Fe4Ir(110) surface (I4/m), film 4.6 angstroms in thickness / PBEsol / specific surface energy: 3.0 J/m^2
Ta2Ru5Rh (Amm2) / rVV10 / calculated energy band gap: 0.0 eV
vanadium(IV) oxyfluoride (VOF2) (Cc), Fe replacing vanadium, site fraction 1/8 / r2SCAN / net spin magnetization integrated over the cell: 11 Bohr magnetons / largest on-site spin moment: 3.894 Bohr magnetons
corundum-type divanadium trioxide, Br replacing O, site fraction 1/24 / r2SCAN+D3(BJ) / density of electronic states g(E) within roughly 0.4 eV on either side of the Fermi level: 0.445 states/eV per atom / DOS spin polarization near E_F: 99.06 % / net spin magnetization integrated over the cell: 33 Bohr magnetons / largest on-site spin moment: 1.757 Bohr magnetons
TiNi4Cu3(100) surface (I4/mmm), film 9.1 angstroms in thickness / EAM (force field) / specific surface energy: 1.7 J/m^2
TaMo (C2/m), (100) surface, 15.9 Å film / PBEsol / WF: 4.0 eV
InGa2As3 (P1), neutral As vacancy (site 3 of 4), 36-atom supercell, elemental reference states / PBEsol (remark: doubtful) / ΔE_f: 2.7 eV
Ca4BiTe2Br(100) surface (I4/mmm), film 6.3 angstroms in thickness / PET-OMAD-S (machine-learned potential) / specific surface energy: 0.3 J/m^2